When CdZnSe2 (P3m1) (-2.4% biaxial strain in the (0001) plane) is calculated with DFT (PBEsol), the a-axis length is 4.029 Å, the c is 6.962 Å, the density is 5.696 g cm⁻³, the avg. NN distance r_NN is 2.475 Å, the minimum distance from Zn to its nearest neighbors is 2.429 Å and the maximum first-shell bond length around zinc is 2.459 Å.
When CaPb2Te3 (Immm) (-0.5% uniaxial strain along [010]) is calculated with DFT (r2SCAN), the a-axis length is 4.592 Å, the unit-cell parameter b is 6.460 Å, the c is 13.82 Å, the density is 6.782 g cm⁻³, the avg. NN distance r_NN is 3.223 Å and the minimum distance from Ca to its nearest neighbors is 3.215 Å.
We ran hybrid DFT (HSE06) on monoclinic Cd₂O₈Zr₃ (#12) ((010) in-plane biaxial strain of +1%) and found that its a-axis length is 10.80 Å, its unit-cell parameter b is 6.401 Å, its c is 5.584 Å, its density is 5.543 g cm⁻³, its avg. NN distance r_NN is 2.103 Å and its minimum distance from O to its nearest neighbors is 2.050 Å.
When tetragonal LuNbO₄ (lutetium orthoniobate) (#141) is calculated with DFT (r2SCAN), the a-axis length is 7.153 Å, the c is 6.607 Å, the density is 6.521 g cm⁻³ and the avg. NN distance r_NN is 1.907 Å.